Crystal & Symmetry & Case & Theory & Remark & Result \\
\hline
Mg$_2$Cd$_3$S$_4$Se & R3m & Mn substituting for Cd (MnCd) (site 3 of 3), 8.33% Mn & DFT-LDA & - & net magnetic moment of the simulation cell (spin only) 5 μ_B; maximum local spin moment 4.204 μ_B \\
TiSn$_3$SSe$_7$ & P3m1 & Sc substituting for Ti (ScTi), 1 in 4 & r2SCAN+rVV10 & doubtful: the moment doesn't fit the electron count, so bands are partly filled on this k-mesh & net magnetic moment of the simulation cell (spin only) 0.556 μ_B; maximum local spin moment 0.057 μ_B \\
Cs$_3$Au$_2$I & P4/mmm & neutral I vacancy (VI), 24-atom cell & MS-B86bl & doubtful & net magnetic moment of the simulation cell (spin only) 0.330 μ_B; maximum local spin moment 0.002 μ_B \\
Sr$_3$YRhO$_6$ & R$\bar{3}$c & Mn substituting for Rh (MnRh), 1 in 4 & r2SCAN+rVV10 & - & net magnetic moment of the simulation cell (spin only) 4 μ_B; maximum local spin moment 3.418 μ_B \\
OsHCl$_6$ & C2/m & Mn substituting for Os (MnOs), 1 in 4 & r2SCAN+rVV10 & - & net magnetic moment of the simulation cell (spin only) 0.979 μ_B; maximum local spin moment 2.788 μ_B \\
TaIrO$_4$ & C2/m & neutral Ta vacancy (VTa), 48-atom cell & r2SCAN meta-GGA & - & net magnetic moment of the simulation cell (spin only) 3 μ_B; maximum local spin moment 0.876 μ_B \\
RbKNaSb & F$\bar{4}$3m & neutral K vacancy (VK), 32-atom cell & LAK & doubtful & net magnetic moment of the simulation cell (spin only) 1 μ_B \\
hexagonal La$_2$O$_2$S & - & As substituting for S (AsS), under +3% of biaxial strain in the (0001) plane, 16.7% As & DFT (PBEsol) & - & net magnetic moment of the simulation cell (spin only) 1 μ_B; maximum local spin moment 0.306 μ_B \\
In$_2$MnZr$_2$S$_6$ & C2/m & Cd substituting for In (CdIn), 1 in 6 & r2SCAN meta-GGA & not the ground state & net magnetic moment of the simulation cell (spin only) 14.07 μ_B; maximum local spin moment 4.426 μ_B \\
γ-GaSe & R3m & Pt substituting for Ga (site 1 of 2), 1 in 14 & DFT (PBEsol) & - & net magnetic moment of the simulation cell (spin only) 0.997 μ_B; maximum local spin moment 0.366 μ_B \\
Bi$_2$Si$_3$O$_9$ & P6$_3$/m & Ti substituting for Bi (TiBi), 1 in 4 & vdW-DF-cx & - & net magnetic moment of the simulation cell (spin only) 1 μ_B; maximum local spin moment 0.887 μ_B \\
Mg$_3$Zn$_4$O$_7$ & Imm2 & neutral Zn vacancy (VZn) (site 2 of 2), 28-atom cell & PBEsol+D3(BJ) & - & net magnetic moment of the simulation cell (spin only) 2 μ_B; maximum local spin moment 0.423 μ_B \\
Zn2SiO5 & Imm2 & Ga substituting for Si, 1 in 4 & DFT-LDA & doubtful: the moment doesn't fit the electron count, so bands are partly filled on this k-mesh & net magnetic moment of the simulation cell (spin only) 0.599 μ_B; maximum local spin moment 0.238 μ_B \\
stannite-type Ag$_2$ZnSnS$_4$ & - & Pd substituting for Sn (PdSn), 1 in 4 & DFT-LDA & doubtful & net magnetic moment of the simulation cell (spin only) 0.265 μ_B; maximum local spin moment 0.024 μ_B \\
La$_2$Sn$_2$O$_7$ pyrochlore & - & K substituting for La (KLa), 1 in 8 & r2SCAN meta-GGA & - & net magnetic moment of the simulation cell (spin only) 1.997 μ_B; maximum local spin moment 0.240 μ_B \\
Mg$_4$Zn$_4$S$_5$Te$_3$ & P3m1 & P substituting for S (PS) (site 3 of 5), 1 in 15 & r2SCAN+D4 & doubtful & net magnetic moment of the simulation cell (spin only) 0.250 μ_B; maximum local spin moment 0.041 μ_B \\
Sc$_5$AlN$_6$ & Pmmm & neutral Sc vacancy (VSc) (site 3 of 3), 48-atom cell & DFT-LDA & doubtful & net magnetic moment of the simulation cell (spin only) 0.467 μ_B; maximum local spin moment 0.060 μ_B \\
BaGa$_2$B$_2$O$_7$ & Cmcm & neutral Ga vacancy (VGa), 24-atom cell & DFT-LDA & - & net magnetic moment of the simulation cell (spin only) 3 μ_B; maximum local spin moment 0.587 μ_B \\
YBiO$_3$ & C2/c & Pb substituting for Bi (PbBi), 1 in 8 & r2SCAN+rVV10 & - & net magnetic moment of the simulation cell (spin only) 1 μ_B; maximum local spin moment 0.239 μ_B \\
Ti2NbRu6Al3 & P-3m1 & Mn substituting for Nb, 1 in 4 & HSE06 hybrid DFT & doubtful & net magnetic moment of the simulation cell (spin only) 2.124 μ_B \\
CoTeBr & Cm & neutral Br vacancy (VBr), 36-atom cell & r2SCAN+rVV10 & - & net magnetic moment of the simulation cell (spin only) 1 μ_B; maximum local spin moment 0.712 μ_B \\
K2SrZn2S4 & C2/m & Sb substituting for S (3-fold site), 1 in 24 & DFT (PBEsol) & - & net magnetic moment of the simulation cell (spin only) 1 μ_B; maximum local spin moment 0.286 μ_B \\
α-V$_2$O$_5$ & Pmmn & Te substituting for vanadium (Te$_{V}$), 1 in 8 & DFT (PBEsol) & doubtful & net magnetic moment of the simulation cell (spin only) 0.498 μ_B; maximum local spin moment 0.085 μ_B \\
V$_2$WMoTe$_8$ & Pmm2 & As substituting for Te (As$_{Te}$) (next to 2 Mo and 1 V), 1 in 16 & HSE06 hybrid DFT & doubtful: the k-mesh, or the interpolation on it, may be too coarse & net magnetic moment of the simulation cell (spin only) 2.822 μ_B; maximum local spin moment 1.753 μ_B \\